Calculated properties

Compound; Space group; Case; expt.; Theory; Remark; Result
quadruple perovskite CaCu3Mn4O12; Im-3; at 300 K; -; r²SCAN+U; -; four phonon percent of heat carrying phonons scattering 5
tetragonal Ba2IrAuN; P4/mmm; 193Ir Mössbauer spectrum; -; r²SCAN+rVV10; -; "quadrupole splitting (Ir) -9.26 mm/s; field gradient Vzz (Ir) -60.0 ×10²¹ V/m²; field gradient's asymmetry (Ir) 0.00"
orthorhombic In2Te3; Imm2; -; In2Te3 (F-43m): smallest direct gap = 1.14 eV (298 K); MS2; -; calculated least direct gap 0.57 eV
TiP-type HfP; P6_3/mmc; positive charge carriers (holes); -; r²SCAN+SOC; The undoped crystal's own electrons and holes change the coefficient by 10 μV/K or more up to 10²¹ per cm³ at 300 K, up to 10²¹ at 600 K and up to 10²¹ at 900 K, and the second set's often at heavier doping and lower temperature too. Those values, of which some even have their sign reversed, hang on the overlap, and on giving electrons and holes the same relaxation time. r2SCAN can close a real gap; "Seebeck coefficient at 300 K (doping 1e+18 per cm³) -15 μV/K; Seebeck coefficient at 300 K (doping 1e+19 per cm³) -15 μV/K"
α-Tl; -; -; C44 = 7.2 GPa (α-Tl, hcp); AM05; -; elastic constant C44 8.8 GPa
monoclinic ordered SnTe0.2Se0.8; C2/m; negative charge carriers (e⁻); -; HSE06+SOC; -; highest power factor over relaxation time (900 K) 81 ×10¹⁰ W/(m K² s)
monoclinic InIrF6; C2/m; -; -; r²SCAN+rVV10; -; "field gradient Vzz (Ir) 8.87 ×10²¹ V/m²; field gradient's asymmetry (Ir) 0.38"
rhombohedral Ba3NiO4; R-3; -; -; r²SCAN+U; -; "gap slope with pressure -18.8 meV/GPa; calculated gap slope with log volume 1.43 eV; calculated least direct gap slope with log volume 1.42 eV; log moment slope with log volume 0.06; hydrostatic bulk modulus 75.9 GPa"
orthorhombic BaLa2In2S7; Pbam; negative charge carriers (e⁻); -; r²SCAN+SOC; -; highest power factor over relaxation time (300 K) 2.6 ×10¹⁰ W/(m K² s)
monoclinic V2W2Al; C2/m; -; -; r²SCAN; -; energy above hull 90 meV/atom
tetragonal ZrNiIrZn; I-4m2; 193Ir Mössbauer spectrum; -; r²SCAN; -; "quadrupole splitting (Ir) 0.36 mm/s; field gradient Vzz (Ir) 2.33 ×10²¹ V/m²; field gradient's asymmetry (Ir) 0.00"
Ca3Mn(SO4)2(OH)6·3H2O; P63/mmc; -; -; r²SCAN+SOC; -; orbital moments (spins along c, Mn) -0.012 μB
sulvanite-type Cu3VTe4; -; Mg substitutional on Cu (Mg_{Cu}), optimal growth conditions for forming the defect; -; r²SCAN+rVV10 with HSE06 band edges; further charges may be stable; formation energy with Fermi level at valence band top (charge -1) 1.88 eV
Sc4CoNi2; R-3m; -; -; r²SCAN+SOC; -; "magnetic anisotropy constant 0.012 MJ/m³; magnetic anisotropy energy 0.0094 meV per magnetic atom"
CoNiPt6; P4/mmm; -; -; r²SCAN+SOC; -; "orbital moments (spins along c, Co) 0.048 μB; orbital moments (spins along c, Ni) 0.044 μB; orbital moments (spins along a, Co) 0.054 μB; orbital moments (spins along a, Ni) 0.014 μB"
M-LiTa3O8; -; W substitutional on Ta (W_{Ta}), site 4e, (x, y, z) = (0, 0.67, 0.25), μ limit with the lowest defect E_form; -; r²SCAN with HSE06 band edges; -; "formation energy with Fermi level at valence band top (charge +1) -3.08 eV; formation energy with Fermi level at valence band top (charge 0) 0.72 eV; formation energy with Fermi level at valence band top (charge -1) 4.88 eV; formation energy with Fermi level at valence band top (charge -2) 9.57 eV"
TlSm2F7; Cmmm; -; -; HSE; 4f levels left out; "calculated band gap with spin-orbit coupling 6.38 eV; calculated least direct gap with spin-orbit coupling 6.60 eV"
Ba2TmNbO6; Fm-3m; Mg on Tm's site; -; r²SCAN with HSE06 band edges; further charges may be stable; "zero phonon line (electron capture at charge 0) 3.70 eV; relaxation energy (electron capture at charge 0) 1.24 eV; mean phonon energy (electron capture at charge 0) 47 meV; lower bound on the Huang Rhys factor (electron capture at charge 0) 26.3; classical barrier to nonradiative capture (electron capture at charge 0) 1.21 eV; emission peak if radiative (electron capture at charge 0) 2.45 eV"
film of WN(10-12) on KMgH3(100); -; -; -; r²SCAN+rVV10; -; shortest distance across 1.80 Å
a-In2O3; -; C interstitial defect (C_{i}), site average, E_F − E_V = 0, C reference: graphite; -; r²SCAN; "the same calculation in HSE06 failed its lab check; a learned potential made the glass; only 1 of 5 sites gave a value"; formation energy (charge -1) 6.02 eV
monoclinic CuScS2; P2/m; -; -; r²SCAN; -; hole polaron mass 0.83 m_e
LaFeRhSi2; I-4m2; -; -; r²SCAN; -; "Neel temperature 223 K; mean field temperature 419 K; magnon bandwidth 202 meV; fastest magnon speed 120 km/s"
HgMn4PaS8; R3m; -; -; r²SCAN; -; "field gradient Vzz (Hg) -20.8 ×10²¹ V/m²; field gradient's asymmetry (Hg) 0.00; quadrupole coupling size (Hg) 194 MHz; highest NQR line (Hg) 97.1 MHz"
hexagonal SrGaAsO; P6_3mc; -; -; r²SCAN; -; hole polaron mass 0.65 m_e